Computed values

- formation of ScBr2 and HBr from ScBr3 and a free H atom via gas-phase abstraction: CCSD(T)//ωB97X-D3(BJ) (remark: the same calculation in ωB97M-V missed its lab check on transition metals' reaction enthalpies) reaction enthalpy at 298 K 79.9 kJ/mol
- gas-phase reaction TiCpCl3 → TiCl3 + Cp: PBE0-D3(BJ) (remark: not checked against measurements) reaction enthalpy at 298 K 301.6 kJ/mol, reaction entropy at 298 K and 1 bar 191 J/(mol K)
- the gas-phase reaction W(NEt2)5 → WH(NEt2)4 + EtN=CHMe: r2SCAN-D4//PBE0-D3(BJ) (remark: not checked against measurements) reaction enthalpy at 298 K 86.3 kJ/mol
- gas-phase reaction InH2(OiPr) → InH3 + Me2CO: PBE0-D3(BJ) (remark: not checked against measurements) reaction enthalpy at 298 K 86.4 kJ/mol, reaction entropy at 298 K and 1 bar 151 J/(mol K)
- gas-phase reaction Ga(NMe2)3 + H2S → Ga(NMe2)2(SH) + HNMe2: r2SCAN-D4//PBE0-D3(BJ) (remark: not checked against measurements) reaction enthalpy at 298 K -58.8 kJ/mol
- vapor-phase oxidative addition (OA) step Co(CH2CHCH2)(CO)2 + Si2H6 → Co(CH2CHCH2)(SiH3)2(CO)2: r2SCAN-D4//ωB97X-D3(BJ) (remark: the same calculation in ωB97M-V missed its lab check on transition metals' reaction enthalpies; the bond is only partly broken in the product) reaction enthalpy at 298 K -73.8 kJ/mol
- gas-phase reaction CH3CH2SH + Si(O)(OSiH3)3 → CH2CH2SH + Si(OH)(OSiH3)3, second reactant: a molecular model of a non-bridging oxygen, which is an Si-O radical; surface modeled: silica: ωB97M-V//ωB97X-D3(BJ) (remark: not checked against measurements) reaction enthalpy at 298 K -86.9 kJ/mol, Gibbs energy of reaction at 100 °C and 1 bar -87.1 kJ/mol, Gibbs energy of reaction at 200 °C and 1 bar -87.8 kJ/mol, Gibbs energy of reaction at 300 °C and 1 bar -88.9 kJ/mol, Gibbs energy of reaction at 400 °C and 1 bar -90.1 kJ/mol
- the gas-phase reaction ZnH(OtBu) → ZnH(OH) + Me2C=CH2: PBE0-D3(BJ) (remark: not checked against measurements) reaction enthalpy at 298 K 60.9 kJ/mol, reaction entropy at 298 K and 1 bar 167 J/(mol K)